First-principles data

Task: estimate the r2SCAN+DMFT at 600 K with a fixed double counting, paramagnetic, with an assumed rate for phonons result for GaCo (R-3, rhombohedral).
Answer: DMFT resistivity at 600 K 121 micro-ohm cm

Task: estimate the r2SCAN+DMFT at 600 K with a fixed double counting, paramagnetic, with an assumed rate for phonons result for Zn3Co (P63/mmc, hexagonal) (double counting: fixed, bands: r2scan, kelvin: 600) (remark: with mostly assumed scattering).
Answer: DMFT resistivity at 600 K 26 micro-ohm cm and S (DMFT, 600 K) -49 μV/K